{"formula": "Sn", "sg": "P4/nmm", "xc": "WC", "remark": "doubtful: this method may have relaxed the cell to another structure than the given one", "N(E) within ~0.4 eV of EF [states/eV per atom]": 0.528}
{"formula": "Al8Cu4Y", "sg": "#139", "xc": "rSCAN", "N(E) within ~0.4 eV of EF [states/eV per atom]": 0.241}
{"formula": "Al2NbTi3C2", "sg": "#156", "xc": "GGA-PBE", "N(E) within ~0.4 eV of EF [states/eV per atom]": 0.363}
{"formula": "VMo2HfO8", "sg": "#115", "xc": "r²SCAN", "N(E) within ~0.4 eV of EF [states/eV per atom]": 0.431, "spin polarization P close to the Fermi level [%]": 28.40, "maximum atom-resolved spin moment [Bohr magnetons]": 1.685}
{"formula": "MnFePtNi", "sg": "Pmm2", "case": "-0.5% biaxial strain in the (001) plane", "xc": "DFT-LDA", "N(E) within ~0.4 eV of EF [states/eV per atom]": 1.076, "maximum atom-resolved spin moment [Bohr magnetons]": 3.307}
{"formula": "SnIn2Ti12Si", "sg": "#187", "xc": "GGA-PBEsol", "N(E) within ~0.4 eV of EF [states/eV per atom]": 1.122}
{"formula": "Fe7Co5Ni2", "sg": "P2/m", "case": "+2% biaxial strain in the (001) plane, other dimensions held", "xc": "GGA-PBEsol", "N(E) within ~0.4 eV of EF [states/eV per atom]": 0.969, "spin polarization P close to the Fermi level [%]": -68.15, "maximum atom-resolved spin moment [Bohr magnetons]": 2.750, "⟨σ∥⟩ (tension positive) [GPa]": 8.694}
{"formula": "Nb2W2S7Se", "sg": "Pm", "case": "-2.4% uniaxial strain along [100]", "xc": "DFT-LDA", "remark": "doubtful", "N(E) within ~0.4 eV of EF [states/eV per atom]": 0.453}